compound, symmetry, system, method, remark, result, experimental value
AuAl₂TiS₅, C2/m, -, r²SCAN+rVV10, -, density ρ 4.21 g/cc; ΔE vs. competing phases 248 meV/atom; cohesive energy E_c 4.47 eV/atom; total density of states (TDOS) at E_F 0.11 per eV per atom, -
V₆Fe₁₂Ga₅Ge, Pmmm, -, PBEsol+DMFT at 600 K with a fixed double counting, -, "magnetic-ion character at the poorer band edge in DMFT, set to 0 if gapless or if a wide band determines the gap 0.00 %; DMFT average long-lived local moment per Fe atom 0.30 Bohr magnetons", -
HgSiSF6, P-1, (101) surface, r2SCAN, -, E_surf 0.1 J m⁻², -
Pb2TiO5, Ima2, -, r²SCAN+rVV10, -, net spin moment 0.0 μ_B/atom, -
BiNbO4, Pnna, -, r2SCAN, -, ion-clamped dielectric constant (r²SCAN) 5.54, -
GdCu₃O₃, P2/c, -, "PET-OMat, harmonic, on a structure that the potential relaxed and DFT didn't", -, "lowest zone-center optical phonon frequency (MLIP, imaginary shown as negative) 35 cm-1; ω_max(Γ) (MLIP, no LO-TO splitting) 632 cm-1; lowest phonon frequency at cell-doubling wavevectors from a machine-learning potential (negative if imaginary) 19 cm-1; frequency of the most unstable phonon mode with a machine-learned interatomic potential (negative, or 0 if all modes are stable) 0 cm-1; MLIP maximum phonon frequency 636 cm-1; average phonon frequency from a machine-learning interatomic potential 262 cm-1", -
FePd₂, Pnma, "double counting: fixed, bands: pbesol, kelvin: 600", PBEsol+DMFT at 600 K with a fixed double counting, -, "magnetic-ion character at the poorer band edge in DMFT, set to 0 if gapless or if a wide band determines the gap 0.00 %; DMFT average long-lived local moment per Fe atom 2.91 Bohr magnetons", -
Zr₃TiN₅, Cmcm, -, r2SCAN, -, average volume per atom 12 Å³ per atom, -
Zr2CrB2, P4/mbm, -, r2SCAN, -, average volume per atom 13 Å³ per atom, -
CsCoFeO4, Cm, -, HSE06, -, calculated bandgap energy 2.9 eV, -
Fe₇Co₃Al₁₀, P2/m, (10-1) face, r2SCAN, -, E_surf 2.2 J m⁻², -
ScGaSb₂, Cmcm, -, r²SCAN+rVV10, -, formation enthalpy -0.5 eV/atom, -
GaGePo, R-3m, -, r²SCAN+rVV10, -, B_0 33 GPa, -
beta-cristobalite AlPO₄, F-43m, -, r2SCAN, -, density ρ 1.93 g/cc; ΔE vs. competing phases 26 meV/atom; cohesive energy E_c 5.89 eV/atom, "AlPO4 (berlinite, P3121): density = 2.64 g/cm³ (natural crystal)"
As₉F, P3, -, HSE06, -, calculated bandgap energy 2.2 eV, -
Li₃Pt₆Al, Cmmm, -, r2SCAN, -, energy released on N₂ uptake 1.68 eV per molecule; N₂ mass uptake (step 1) 1.1 %, -
Ti5W3In2, P4/nmm, -, r2SCAN, the magnetic order is undecided, net spin moment 0.0 μ_B/atom, -
BaSm2CuO5, P4/mbm, -, r2SCAN, 4f moments left out, net spin moment 0.0 μ_B/atom, -
CdMnGeO₄, P4₁22, -, r²SCAN+U+rVV10, -, shear modulus 50 GPa; elastic modulus (E) 135 GPa, -
SrTa₃O₆, Immm, -, r²SCANh, -, calculated direct gap E_g^dir 0.45 eV; density ρ 9.74 g/cc; ΔE vs. competing phases 63 meV/atom, -
Li₄AgTiSi₂O₉, P4mm, -, HSE06, -, calculated bandgap energy 2.2 eV, -
Fe₄C, Cmmm, -, r²SCAN with spin-orbit coupling in second variation, -, μ_orb of the most magnetic atom (r2SCAN) 0.053 Bohr magnetons, -
YSeF, R-3m, -, r²SCAN+rVV10, -, calculated direct gap E_g^dir 2.93 eV, -
CuFeS₂, I-42d, -, r2SCAN, -, formation enthalpy -0.5 eV/atom, formation enthalpy = -0.469 eV/atom (tetragonal)